Calculated properties

Task: estimate the r²SCAN result for an In atom (bonded to 5 O; 3.20 Å from the defect) at interstitial H (charge -1; as a hydroxyl; nearest metals Zn at 2.5 Å, Zn at 2.6 Å, Ga at 2.7 Å, In at 2.9 Å and Zn at 3.0 Å) in amorphous In-Ga-Zn oxide (In:Ga:Zn = 1:1:2) (remark: such values missed their lab check, which had only other elements; a learned potential made the glass; metals trap two of the electrons, and in HSE06 such forms are almost never as stable as charge +1; includes a lasting rearrangement of the glass).
Answer: ¹¹⁵In quadrupolar coupling constant C_Q 203 MHz and ηQ 0.26

Task: estimate the ωB97M-V/C-PCM//B3LYP-D4 result for the cleavage of the W–O bond by HF in water for the WO2(OH)-OWO2OH cluster model of WO3 (2 additional explicit H₂O, etchant at 1 mol L⁻¹, path starting with binding of the new group at the metal center) (remark: this method missed its lab check; the change with temperature is unreliable; a lower path may exist; rough, as its top isn't a saddle; the metal has fewer neighbors than in many solids, so may react far more easily than its film; the metal may hold too few waters; ωB97M-V's barriers on metals are below measured ones; forms with a further bridge, which can be much lower, were left out).
Answer: log10 of the Eyring rate constant per bond (s⁻¹) at 80 °C and 1 M etchant 5.3

Q: What does r²SCAN give for an O atom (of a hydroxyl; neighbours Ga at 1.90 Å (which has 4 O), Ga at 2.24 Å (5 O), Zn at 2.28 Å (4 O); H at 0.979 Å; 0.98 Å from the defect) at interstitial H (charge +1; as a hydroxyl; nearest metals Ga at 2.4 Å, Zn at 2.5 Å, Zn at 2.5 Å, Zn at 2.7 Å and Zn at 2.7 Å) in amorphous Ga-Zn mixed oxide with a molar Ga-to-Zn ratio of 1:2 (remark: such values missed their lab check; a learned potential made the glass; includes a lasting rearrangement of the glass; the sign means little, as η is near 1)?
A: The C_Q(¹⁷O) is -5.67 MHz and the ηQ is 0.93.

Task: estimate the r²SCAN result for an N vacancy near the interface of Si3N4 on the polar faces of GaN (amorphous Si3N4 on GaN(000-1) (N face), interface no. 2, 1.8 Å from the interface into the Si3N4, site with 3 Si nearest neighbours) (remark: one site in one model; one charge is only metastable; the same calculation in HSE06 missed its lab check).
Answer: E(+1/0) − EV, with EV of GaN 2.43 eV

Q: What does r²SCAN give for an O atom (bonded to 2 In and 1 Ga; 2.70 Å from the defect) at interstitial H (charge -1; as a hydroxyl; nearest metals Ga at 2.4 Å, Ga at 2.5 Å, Ga at 2.7 Å, Ga at 2.8 Å and In at 3.2 Å) in amorphous In-Ga mixed oxide with a molar In-to-Ga ratio of 1:2 (remark: not checked against measurements; a learned potential made the glass; it may ionize in a larger cell; metals trap two of the electrons, and in HSE06 such forms are almost never as stable as charge +1; without the cell's charged background, about 0.2 eV higher per unit of positive charge; with the core hole its sign may differ)?
A: The ΔEB(O 1s, initial state) with respect to the pristine-film O average is -0.53 eV and the defect-induced initial-state shift in the O 1s binding energy of the same atom is -0.33 eV.

Q: What does r²SCAN give for Cd on Si's site at the Frank partial of interstitial type in Si (space group Fd-3m) (Burgers vector 1/3⟨111⟩, line along ⟨110⟩, fault plane (111), core structure: 5/7 ring, with every atom fourfold, one defect per 15.4 Å of line) (remark: this method missed its lab check)?
A: The dislocation binding energy for a Fermi level 0.16 eV above the valence band maximum, positive if attractive is 2.41 eV and the dislocation binding energy for a Fermi level 0.42 eV above the valence band maximum, positive if attractive is 2.29 eV.

Task: estimate the r2SCAN+rVV10 result for the reaction Si-C + H2S → Si-SH + H-C of one molecule with one Si-C bond in Si40O40N18C10H14 model of amorphous SiOCN with 11 at.% hydrogen (one Si–C site (2.03 Å) chosen for a low transition state, Si attacked and bonded to 1 O, 1 N and 2 C, C leaving and bonded to 4 Si at 99°, 115° and 116° to the bond) (remark: this method missed its lab check on reaction energies; the glass is a bond-switching model).
Answer: change in Gibbs free energy on reaction at 1 bar per gaseous species and 25 °C 0.94 eV, change in Gibbs free energy on reaction at 1 bar per gaseous species and 400 °C 1.58 eV and change in Gibbs free energy on reaction at 1 bar per gaseous species and 900 °C 2.41 eV

Task: estimate the optB88-vdW on rev-vdW-DF2 geometries result for an ordered monolayer of the phosphonic acid C12H27O3P (R-PO(OH)2 → RPO3H* + ½ H2, R = dodecyl) on bare Ru(0001) (4.54 molecules per nm², 2 per cell) (remark: this kind of calculation missed its lab check; such changes were mostly too negative; noisy by about 0.05 eV).
Answer: WF shift vs. uncoated substrate -2.64 eV